Relaxed structures from a DFT study of the gas-phase ligand exchange Nb(N(CH3)2)5 + AlH(CH3)2 → NbH(N(CH3)2)4 + Al(N(CH3)2)(CH3)2

They can include metastable forms and fragments. Learned potentials proposed many of the starting structures.

The products' complex (1 Al, 12 C, 37 H, 5 N and 1 Nb atoms, singlet), relaxed in ωB97X-D3(BJ):
56
pbc="F F F"
Nb -0.324 -0.274 -0.407
C -0.598 -2.227 -2.601
H -1.531 -2.298 -2.029
H -0.174 -3.243 -2.708
H -0.84 -1.863 -3.617
N 0.354 -1.333 -1.945
C 1.571 -1.256 -2.73
H 2.309 -0.608 -2.243
H 2.018 -2.261 -2.86
H 1.372 -0.856 -3.744
C 2.384 -1.235 0.968
H 3.163 -1.234 1.754
H 2.077 -2.283 0.807
H 2.835 -0.865 0.04
N 1.246 -0.393 1.353
C 0.756 -0.835 2.659
H 0.476 -1.9 2.644
H 1.524 -0.696 3.443
H -0.126 -0.257 2.967
C -2.143 -1.707 1.426
H -2.402 -0.638 1.512
H -1.877 -2.052 2.443
H -3.068 -2.238 1.124
N -1.07 -1.915 0.476
C -0.586 -3.277 0.484
H -1.396 -3.984 0.215
H 0.228 -3.395 -0.243
H -0.206 -3.585 1.478
C -3.343 0.261 -1.161
H -3.859 1.242 -1.173
H -3.537 -0.203 -0.185
H -3.829 -0.371 -1.931
N -1.928 0.397 -1.41
C -1.67 1.013 -2.7
H -0.589 1.123 -2.878
H -2.081 0.397 -3.523
H -2.126 2.019 -2.781
C -1.215 2.055 1.275
H -2.169 2.109 0.722
H -1.077 2.998 1.832
H -1.291 1.257 2.03
N -0.092 1.806 0.366
C -0.003 2.898 -0.605
H -0.959 3.038 -1.135
H 0.247 3.85 -0.101
H 0.784 2.684 -1.341
Al 1.594 1.485 1.265
C 1.541 2.324 3.059
H 1.543 3.427 2.973
H 2.446 2.064 3.637
H 0.676 2.057 3.691
C 3.178 2.018 0.218
H 4.1 1.68 0.727
H 3.219 1.635 -0.815
H 3.25 3.12 0.161
H 1.218 0.322 -0.885

An intermediate (1 Al, 12 C, 37 H, 5 N and 1 Nb atoms, singlet), relaxed in ωB97X-D3(BJ):
56
pbc="F F F"
Nb 0.022 -0.214 -0.472
C -1.116 -2.085 -2.615
H -1.957 -1.405 -2.45
H -1.468 -3.125 -2.48
H -0.796 -1.983 -3.67
N -0.006 -1.786 -1.719
C 1.079 -2.706 -2.022
H 1.953 -2.513 -1.397
H 0.759 -3.754 -1.869
H 1.387 -2.618 -3.083
C 2.169 -1.948 1.09
H 2.699 -2.731 0.513
H 2.849 -1.627 1.898
H 1.281 -2.403 1.544
N 1.804 -0.829 0.24
C 3.011 -0.249 -0.343
H 3.724 0.037 0.454
H 3.535 -0.97 -1.002
H 2.783 0.649 -0.93
C -2.855 -1.29 0.141
H -2.291 -1.995 0.762
H -3.332 -1.859 -0.681
H -3.667 -0.86 0.756
N -1.984 -0.256 -0.378
C -2.742 0.738 -1.124
H -3.545 1.175 -0.499
H -2.101 1.558 -1.472
H -3.232 0.295 -2.015
C 0.354 2.584 -1.832
H 1.339 3.089 -1.871
H -0.159 2.908 -0.924
H -0.231 2.944 -2.7
N 0.494 1.142 -1.874
C 1.102 0.761 -3.144
H 1.261 -0.321 -3.204
H 0.463 1.068 -3.995
H 2.082 1.26 -3.275
C 1.21 2.17 1.429
H 1.2 2.661 2.42
H 1.398 2.954 0.675
H 2.047 1.465 1.413
N -0.051 1.465 1.168
C -1.168 2.409 1.314
H -1.201 2.832 2.335
H -1.088 3.266 0.622
H -2.12 1.902 1.13
Al -0.35 0.024 2.43
C -2.124 0.058 3.287
H -2.972 0.27 2.618
H -2.145 0.814 4.093
H -2.328 -0.915 3.77
C 1.133 -0.195 3.708
H 2.139 -0.001 3.307
H 0.981 0.499 4.555
H 1.142 -1.211 4.139
H -0.368 -1.153 1.233

The reactants' complex (1 Al, 12 C, 37 H, 5 N and 1 Nb atoms, singlet), relaxed in ωB97X-D3(BJ):
56
pbc="F F F"
Nb 0.06 -0.074 -0.403
C 1.147 -2.089 -2.509
H 2.075 -1.584 -2.222
H 1.006 -1.964 -3.599
H 1.272 -3.172 -2.32
N 0.003 -1.551 -1.786
C -1.172 -2.326 -2.161
H -2.052 -2.016 -1.59
H -1.396 -2.223 -3.24
H -1.003 -3.403 -1.966
C 2.294 -2.076 0.377
H 3.193 -2.378 -0.193
H 2.53 -2.162 1.452
H 1.49 -2.78 0.136
N 1.918 -0.712 0.037
C 3.093 0.143 0.138
H 3.487 0.164 1.17
H 3.896 -0.25 -0.515
H 2.866 1.168 -0.177
C -2.411 0.58 -1.866
H -1.569 0.747 -2.55
H -2.976 1.527 -1.769
H -3.084 -0.156 -2.345
N -1.957 0.114 -0.556
C -3.112 -0.272 0.227
H -3.638 -1.139 -0.224
H -2.839 -0.544 1.251
H -3.846 0.556 0.279
C -0.01 2.779 -1.455
H 0.726 3.58 -1.26
H -0.781 2.819 -0.677
H -0.496 3.004 -2.423
N 0.623 1.475 -1.489
C 1.557 1.368 -2.594
H 2.116 0.427 -2.549
H 1.03 1.407 -3.567
H 2.288 2.199 -2.573
C 1.097 2.198 1.74
H 1.009 2.656 2.743
H 1.095 3.017 1
H 2.063 1.691 1.702
N -0.002 1.252 1.509
C -1.262 1.937 1.827
H -1.21 2.396 2.83
H -1.492 2.74 1.106
H -2.103 1.24 1.831
Al 0.187 -0.318 2.615
C -0.599 -1.83 1.476
H -0.674 -2.194 0.441
H -1.607 -1.94 1.9
H 0.032 -2.594 1.966
C -0.978 -0.232 4.208
H -2.054 -0.134 3.977
H -0.863 -1.152 4.809
H -0.712 0.609 4.874
H 1.743 -0.528 2.958
